Computed values

When the (110) facet of HgMgSi$_{2}$As$_{4}$ [I$\bar{4}$] is calculated with r2SCAN, the surface energy per unit area is 0.63 J m-2. We ran LDA on the (001) facet of ScB$_{4}$ [P4/mbm] and found that its surface energy per unit area is 2.24 J m-2. We ran r2SCAN on the (110) facet of SnZnCu$_{2}$Se$_{2}$S$_{2}$ [Pmn2$_{1}$] and found that its surface energy per unit area is 0.29 J m-2. We ran r2SCAN+rVV10 on the (001) facet of Sm$_{2}$BaTe$_{4}$ [Pnma] and found that its surface energy per unit area is 0.58 J m-2. When the (105) facet of Au$_{3}$Mg$_{2}$ [I4/mmm] is calculated with r2SCAN, the surface energy per unit area is 1.04 J m-2. When the (001) facet of CsSbTeO$_{6}$ [Imma] is calculated with r2SCAN, the surface energy per unit area is 1.17 J m-2. We ran r2SCAN+rVV10 on the (11-1) surface of Ga3Re(NO2)4(NO3)16 [P1] (remark: perhaps lowered by a distortion) and found that its surface energy per unit area is 0.17 J m-2. When the (0001) facet of CoSi$_{15}$N$_{32}$ [R$\bar{3}$] is calculated with r2SCAN, the surface energy per unit area is 4.02 J m-2. When the (11$\bar{2}$0) facet of Al$_{2}$Mg$_{3}$Se$_{6}$ [R3] is calculated with r2SCAN+rVV10, the surface energy per unit area is 0.54 J m-2. When the (112) facet of AlAuTi$_{2}$ [I4/mmm] is calculated with r2SCAN, the surface energy per unit area is 1.78 J m-2. We ran PBEsol on the (010) facet of Au$_{3}$BaLi$_{2}$ [Cmcm] and found that its surface energy per unit area is 0.63 J m-2. We ran r2SCAN on the (010) facet of TaTi$_{5}$C$_{3}$ [C2/m] and found that its surface energy per unit area is 2.62 J m-2. When the (01-1) surface of BiGe3Te6 [P-1] is calculated with r2SCAN+rVV10, the surface energy per unit area is 0.29 J m-2. When the (111) surface of Ni3RuGe4 [Pm] (no spin) is calculated with r2SCAN, the surface energy per unit area is 1.52 J m-2. We ran r2SCAN on the (121) surface of Mg3Zn3Ga8 [Immm] and found that its surface energy per unit area is 0.69 J m-2. We ran r2SCAN on the (210) facet of MoCaBa$_{2}$O$_{6}$ [Fm$\bar{3}$m] and found that its surface energy per unit area is 1.03 J m-2. Experiment gives Pd (fcc, Fm-3m) a mean surface energy of 2.1 J/m². We ran r2SCAN on the (211) surface of Pd [Fm-3m] and found that its surface energy per unit area is 1.76 J m-2. We ran r2SCAN on the (100) facet of ZnNi$_{12}$Cr$_{3}$ [P4/mmm] and found that its surface energy per unit area is 2.42 J m-2. When the (112) facet of Zn$_{7}$SrTl$_{24}$Cl$_{40}$ [I$\bar{4}$m2] is calculated with r2SCAN (remark: perhaps lowered by a distortion), the surface energy per unit area is 0.15 J m-2. We ran r2SCAN+rVV10 on the (012) facet of Bi$_{4}$Se$_{3}$S$_{3}$ [Pmc2$_{1}$] and found that its surface energy per unit area is 0.40 J m-2. When the (11$\bar{2}$0) facet of MgCs$_{4}$F$_{6}$ [R$\bar{3}$c] is calculated with r2SCAN+rVV10, the surface energy per unit area is 0.33 J m-2. When the (11$\bar{2}$2) facet of HfSe [P$\bar{6}$m2] is calculated with r2SCAN, the surface energy per unit area is 1.55 J m-2. When the (1$\bar{2}$0) facet of Hf$_{11}$N$_{12}$ [P$\bar{1}$] is calculated with PBEsol, the surface energy per unit area is 1.84 J m-2. When the (11-20) surface of Pr2PdZn16 [R3m] is calculated with r2SCAN, the surface energy per unit area is 1.25 J m-2.